Simulation summary

Cd3Te2Se in Cc, monoclinic, vanadium at the cadmium position / the study of a defect in HSE06 (with r2SCAN+rVV10's lattice and size correction) / donor ionisation energy E_C − E_D calculated with HSE06 0.76 eV / deepest defect transition level measured from the nearer of the VBM and CBM (HSE06) 0.70 eV
cobalt(II) tantalate in P42/mnm, tetragonal, (111) facet / DFT-r2SCAN / surface energy γ 1.27 J/m^2
Ti6Fe7Al17 in Fm-3m, cubic / DFT-r2SCAN / maximum atomic magnetic moment μ_max 2.20 Bohr magnetons / μ_0M_s 0.05 T / magnitude of the spin polarization at the Fermi level 24 % / energy of the lowest non-ferromagnetic order relative to the ferromagnetic state -110.1 meV per magnetic atom
SrCaGe in Pnma, orthorhombic / r2SCAN+rVV10 / bulk modulus B 37 GPa